{"formula": "adsorbed CH3CH2I → adsorbed CH3CHI + adsorbed H on Rh(111) bearing 2.5 Me-amd ligands per nm²", "case": "1.57 nm² cell, Me-amd: N,N'-dimethylacetamidinate", "xc": "rev-vdW-DF2", "remark": "not checked against measurements", "energy of reaction with all species adsorbed separately [eV]": 0.56}
{"formula": "reaction Al(dmap)(CH3)2* → Al(CH3)2* + dmap* on Al/Ni-terminated NiAl(110) precovered with 2.4 dmap per nm²", "case": "1.64 nm² cell, dmap: 1-dimethylamino-2-propoxide", "xc": "optB88-vdW//rev-vdW-DF2", "remark": "the same calculation in rev-vdW-DF2 missed its lab check on clean surfaces' barriers; the layer has a lower arrangement that the search missed; the layer rearranges into a higher form than its reference, and a lower one may exist; it binds differently on the clean surface", "change in transition-state energy from the clean surface, with both energies relative to the gas [eV]": 1.25}